Computed values

formula; case; method; result
Ca/Ge co-doped rocksalt AlN with 16.7% Ca and 16.7% Ge on the cation sites; stress-free, one quasi-random Al32Ca8Ge8N48 cell; r²SCAN+rVV10; "mean Bader charge of Al 2.51 e; mean Bader charge of Ge 2.04 e; mean Bader charge of Ca 1.41 e; mean Bader charge of N -2.25 e"
yttrium-doped Al₀.₆₇Sc₀.₃₃N, hexagonal BN-like polymorph with planarity enforced, 16.7% cation-site doping; clamped to the wurtzite phase's (0001) plane at +2% biaxial strain, one quasi-random Al24Sc16Y8N48 cell; r²SCAN+rVV10; "mean Bader charge of Al 2.49 e; mean Bader charge of Sc 1.87 e; mean Bader charge of Y 1.95 e; mean Bader charge of N -2.20 e"
Sr/Hf co-doped rocksalt AlN with 8.33% Sr and 8.33% Hf on the cation sites; stress-free, one quasi-random Al40Sr4Hf4N48 cell; r²SCAN+rVV10; "mean Bader charge of Al 2.52 e; mean Bader charge of Hf 2.40 e; mean Bader charge of Sr 1.38 e; mean Bader charge of N -2.41 e"
zincblende Al₀.₇₅Sc₀.₂₅N containing substitutional Hf (2.08 at.%, cation basis) and C (2.08 at.%, anion basis); stress-free, one quasi-random Al35Sc12HfCN47 cell; r²SCAN+rVV10; "mean Bader charge of Al 2.48 e; mean Bader charge of Sc 1.86 e; mean Bader charge of Hf 2.14 e; mean Bader charge of N -2.31 e; mean Bader charge of C -2.67 e"
iron-doped AlN, rocksalt phase, doping level 4.17% of cation sites; stress-free, one quasi-random Al46Fe2N48 cell; r²SCAN+rVV10; "mean Bader charge of Al 2.54 e; mean Bader charge of Fe 1.31 e; mean Bader charge of N -2.49 e"
rock salt Al0.75Sc0.25N with Zn on 2.08% of the cation sites and Zr on 2.08% of the cation sites; stress-free, one quasi-random Al34Sc12ZrZnN48 cell; r²SCAN+rVV10; "mean Bader charge of Al 2.53 e; mean Bader charge of Sc 1.90 e; mean Bader charge of Zn 1.17 e; mean Bader charge of Zr 2.38 e; mean Bader charge of N -2.34 e"
Sr/Si co-doped zinc-blende AlN (8.33% Sr and 8.33% Si, as fractions of cation sites); stress-free, one quasi-random Al40Sr4Si4N48 cell; r²SCAN+rVV10; "mean Bader charge of Al 2.48 e; mean Bader charge of Si 3.11 e; mean Bader charge of Sr 1.40 e; mean Bader charge of N -2.45 e"
Mg/Si co-doped zinc-blende Al₀.₇₅Sc₀.₂₅N (8.33% Mg and 8.33% Si, as fractions of cation sites); stress-free, one quasi-random Al28Sc12Si4Mg4N48 cell; r²SCAN+rVV10; "mean Bader charge of Al 2.48 e; mean Bader charge of Sc 1.86 e; mean Bader charge of Mg 1.69 e; mean Bader charge of Si 3.12 e; mean Bader charge of N -2.31 e"